Mg3HfNi4(110) surface (P4/mmm), 8.7 Å thick layer; HISS (remark: doubtful: it includes the strain energy of another functional's geometry); surface energy: 1.39 J/m2